TiZr3ScSi3 in No. 162 by DFT (r2SCAN) (remark: the magnetic order is undecided) => magnetic moment 0.00 μB per atom
Rb2(N3)Br in Pmc21 by DFT (r2SCAN) => magnetic moment 0.00 μB per atom
WO2Cl2 (tungstyl chloride) in No. 26 by r2SCAN+D4 => magnetic moment 0.00 μB per atom
AlNbTi in No. 194 by DFT (r2SCAN) => magnetic moment 0.00 μB per atom
Rb2TeSe4 in C2/m by r2SCAN+rVV10 => magnetic moment 0.00 μB per atom
Ba2MgCl6 in Fm-3m by r2SCAN+rVV10 => magnetic moment 0.00 μB per atom
Sn2CaAs2 in No. 166 by rev-vdW-DF2 => magnetic moment 0.00 μB per atom
VSbO4 (vanadium antimonate) in No. 11 by r2SCAN+rVV10 => magnetic moment 0.00 μB per atom
Ta2Sn2O7 in No. 9 by DFT (r2SCAN) => magnetic moment 0.00 μB per atom
Sn2Li3Cl7 in No. 8 by DFT-PBEsol => magnetic moment 0.00 μB per atom
Ca5Ge3 in No. 140 by DFT (r2SCAN) => magnetic moment 0.00 μB per atom
Ba3IrC3N3 in No. 176 by DFT (r2SCAN) => magnetic moment 0.00 μB per atom
LiSi5BO12 in No. 4 by r2SCAN+rVV10 => magnetic moment 0.00 μB per atom
LiRhH in P4/mmm by vdW-DF-cx => magnetic moment 0.00 μB per atom
ZrNBr in I-4m2 by r2SCAN+rVV10 => magnetic moment 0.00 μB per atom
Co3Zr2Sc in No. 164 by DFT (r2SCAN) => magnetic moment 0.36 μB per atom
ZnLiSbO4 in No. 74 by DFT (r2SCAN) => magnetic moment 0.00 μB per atom
Cd2PI in No. 26 by HSE06+D3 => magnetic moment 0.00 μB per atom
Cu2KS2 in No. 139 by DFT (r2SCAN) => magnetic moment 0.00 μB per atom
Pd3La in No. 139 by r2SCAN+rVV10 => magnetic moment 0.00 μB per atom
AgSb2Se3Cl in No. 2 by r2SCAN+rVV10 => magnetic moment 0.00 μB per atom
Li12NaKS7 in No. 129 by r2SCAN+rVV10 => magnetic moment 0.00 μB per atom
Zn2Ca2Br in No. 194 by r2SCAN+rVV10 => magnetic moment 0.00 μB per atom
ordered K0.5Na0.5BO2 in No. 146 by DFT (r2SCAN) => magnetic moment 0.00 μB per atom
Pt2TiNa3 in No. 123 by DFT (r2SCAN) => magnetic moment 0.00 μB per atom
ZnB2O4 in C2 by r2SCAN+rVV10 => magnetic moment 0.00 μB per atom
HgCs6C48 in No. 191 by DFT (r2SCAN) => magnetic moment 0.00 μB per atom
rock-salt germanium(II) selenide in No. 225 by r2SCAN+rVV10 => magnetic moment 0.00 μB per atom
In4HgSr6 in No. 123 by DFT-PBE => magnetic moment 0.00 μB per atom
CdZr3C in No. 63 by r2SCAN+rVV10 => magnetic moment 0.00 μB per atom
Nb2AlSb3 in P-4m2 by DFT (r2SCAN) => magnetic moment 0.00 μB per atom
PbZrO3 (lead(II) zirconate) in No. 38 by DFT (r2SCAN) => magnetic moment 0.00 μB per atom